First-principles data

| crystal | space group | case | method | remark | result |
|---|---|---|---|---|---|
| LiCu₂I₃ | Cmc2₁ | - | r2SCAN+rVV10 | - | volume 28.4 Å³/atom |
| Ac₆O₈(O₂) | P-1 | - | r²SCAN | - | density 8.47 g/cm³; cohesive energy 6.48 eV/atom |
| CsLiIr4Si3 | P4/mmm | (001) surface | GGA-PBE | - | surface energy 0.28 J/m2 |
| GaAs with 40% GaSb, doped with 10^19.18 cm⁻³ Zn, grown at 550 °C with anion share 0.5 and 10^−1 bar of hydrogen, annealed at 450 °C | - | - | VASP (PBEsol) | - | log10 of the holes per cm³ 19.18; supersaturation -0.530 eV |
| BeZnGa₆As₈ | F-43m | - | r²SCAN | - | density 5.18 g/cm³; cohesive energy 3.17 eV/atom; states at Fermi level 0.248 per eV per atom |
| V2Mo2O11 | P-1 | - | HSE | - | calculated least direct gap 2.68 eV |
| CsPt₂As₂ | I4/mmm | - | r2SCAN+rVV10 | - | formation energy -0.48 eV/atom |
| cation-first AlSb/GaSb heterojunction with Ge–Ge pairs at +0% substrate strain | - | - | Our DFT code (r2SCAN) | positive if it keeps its carrier in the second material | valence band offset 0.736 eV; conduction band offset 0.213 eV |
| YScGeI | P3m1 | - | r²SCAN | - | formation energy -0.94 eV/atom |
| VV⁰ (cap Ge, back Sn) in 3C-SiC at strain ε = (+0.5, +0.5, +0.5)% | - | - | Our DFT code (PBE, 216 sites) | - | zero-field splitting D 878.8 MHz; contact coupling a of ¹³C at C1 73.4 MHz; dipolar coupling b of ¹³C at C1 19.1 MHz |
| K₂Ag₂Mg₃Br₁₀ | C2/m | - | r2SCAN+rVV10 | - | magnetic moment 0.00 μB/atom |
| (0001)-oriented Er₂CuP₂ surface | P6₃/mmc | - | PET-MAD (on structures that it relaxed, not DFT) | - | barrier to splitting gaseous NH3 by a learned potential, which relaxed the structures 0.00 eV; barrier to splitting adsorbed NH3 by a learned potential, which relaxed the structures 0.50 eV |
| magnesium-doped GaN containing 15 mol% AlN, with a dopant concentration of 10^16.2 cm⁻³, after growth in 10^−2 bar of hydrogen at 1050 °C and anion share 1 followed by annealing at 800 °C | - | - | VASP (PBEsol) | hydrogen from H2 or its compound with the anion, whichever gives it the lower chemical potential | acceptor level 0.223 eV |
| KNi₂Cu₂Sn₂ | R-3m | - | r²SCAN | - | density 6.19 g/cm³; energy above competing phases 115 meV/atom; cohesive energy 3.56 eV/atom; states at Fermi level 0.57 per eV per atom |
| Hf₂Ga₃ | Fdd2 | - | r²SCAN | - | density 10.83 g/cm³; energy above competing phases -18 meV/atom; cohesive energy 4.81 eV/atom; states at Fermi level 0.42 per eV per atom |
| CsInS₂ | C2/c | - | r2SCAN+rVV10 | - | magnetic moment 0.00 μB/atom |